DFT results

When the band of the bend of OH bonded to Si (mixed with the motion of the slab's own bonds; the higher in wavenumber of 2 such; one mode per cell) at the reacting site before the step O-H* + SiCl4 → O-SiCl3* + HCl on a-SiO2 terminated by OH at an areal density of 4.1 nm⁻² (cell area 1.5 nm²) is calculated with PBEsol (remark: such values missed their lab check in r2SCAN+rVV10; one small patch, and a learned potential made the glass; less sure, as it couples to atoms that were held), the harmonic wavenumber is 852 cm-1. We ran r²SCAN on a fluorine–cadmium defect pair (F(i)–Cd(Ga)) in wurtzite gallium(III) nitride (charge -1, C1 but nearly Cs symmetry, local vibrational mode: the 6th highest of 8, in a phonon gap) (remark: its lab check passed, but had no case like this) and found that its harmonic wavenumber is 429 cm-1 and its harmonic wavenumber (¹⁵N in place of ¹⁴N at an N 2.27 Å from the defect's F) is 426 cm-1. We ran r2SCAN+rVV10 on the band of the twist of NH2 bonded to Hf and Si (mixed with the wag of NH2 bonded to Hf and Si; the higher in wavenumber of 2 such; one mode per cell) at the reacting site before the step N-H* + N-Hf(NH2)3* → (N)2Hf(NH2)2* + NH3 (earlier: HfCl4 binds at N-H and loses Cl as HCl, then NH3 replaces the grafted group's Cl with NH2, releasing HCl (three times)) on β-Si3N4(0001) surface terminated with 6.0 NH2 and 6.0 NH per nm² (cell area 1.5 nm²) (remark: such values missed their lab check in r2SCAN+rVV10) and found that its harmonic wavenumber is 1034 cm-1. We ran PBEsol on the band of the Hf-O stretch of OH bonded to Hf (one mode per cell) at the reacting site before the step O-H* + Si2Cl6 → O-Si(SiCl3)Cl2* + HCl (SiCl3 = trichlorosilyl) on hydroxylated monoclinic HfO2(-111) with terminal and bridging OH densities of 2.3 and 2.3 nm⁻² respectively (cell area 1.3 nm²) (remark: such values missed their lab check in r2SCAN+rVV10; less sure, as it couples to atoms that were held) and found that its harmonic wavenumber is 513 cm-1. When the band of the C-H stretch of CH bonded to two C and N (2 modes per cell) at the reacting site after the step SiH3(NiPr2) → SiH3* + NiPr2* on bare ruthenium (0001) substrate (cell area 1.0 nm²) is calculated with rev-vdW-DF2 (remark: such values missed their lab check in r2SCAN+rVV10; the product may have lower forms), the harmonic wavenumber (intensity-weighted mean) is 2605 cm-1. We ran rev-vdW-DF2 on the band of the symmetric C-H stretch of CH3 bonded to C (2 modes per cell) at the reacting site before the step O-H* + O-SiH2(NEt2)* → (O)2SiH2* + HNEt2 (earlier: SiH2(NEt2)2 binds at O-H and loses NEt2 as HNEt2) on amorphous InGaZnO4 with 6.9 OH per nm² (1.2 nm² cell) (remark: such values missed their lab check in r2SCAN+rVV10; one small patch, and a learned potential made the glass) and found that its harmonic wavenumber (intensity-weighted mean) is 2939 cm-1.